Al₃Ni₂ (P-3m1, no. 164), Nᵢ center, another low-energy site, N coordinated by 4 Al and 1 Ni, 1.58 Å from the closest ideal Ni lattice site
functional: r²SCAN
shortest N-Al distance: 1.86 Å
shortest N-Ni distance: 1.87 Å